Simulation summary

formula	space group	system	theory	remark	result
Fe2CoGaC	P2/m	N incorporated on the C sublattice (N_C), 1 in 6	r2SCAN	-	near-Fermi-level density of states (DOS, window half-width ≈ 0.4 eV) 0.560 states/eV per atom; spin polarization near EF -45.42 %; net μ_spin per cell 32.39 μB; largest local spin magnetic moment μ_spin 2.229 μB
Sr2Cu4SnGe3	P-4m2	neutral vacancy on the Cu sublattice (V_Cu) (site 2 of 3), 30-atom cell	PBEsol	-	near-Fermi-level density of states (DOS, window half-width ≈ 0.4 eV) 0.438 states/eV per atom
La3Ti4O12	Amm2	-	r2SCAN	-	near-Fermi-level density of states (DOS, window half-width ≈ 0.4 eV) 0.250 states/eV per atom
MgLa3Bi5	P63/mcm	Cd substituting for Mg, 1 in 4	LDA	-	near-Fermi-level density of states (DOS, window half-width ≈ 0.4 eV) 0.573 states/eV per atom
SnGe	P-4m2	neutral vacancy on the Ge sublattice (V_Ge) (next to 4 Sn), 32-atom cell	r2SCAN+rVV10	-	near-Fermi-level density of states (DOS, window half-width ≈ 0.4 eV) 0.208 states/eV per atom
Au7Ag3Sn2	P2/m	Bi incorporated on the Sn sublattice (Bi_Sn), 1 in 4	LDA	-	near-Fermi-level density of states (DOS, window half-width ≈ 0.4 eV) 0.360 states/eV per atom
Ti3Cr3CN5	P3m1	-	v2-sregTM	not the ground state	near-Fermi-level density of states (DOS, window half-width ≈ 0.4 eV) 0.454 states/eV per atom; spin polarization near EF 38.22 %; largest local spin magnetic moment μ_spin 2.721 μB
V6MoRu	P4/mmm	-	PBEsol	-	near-Fermi-level density of states (DOS, window half-width ≈ 0.4 eV) 1.020 states/eV per atom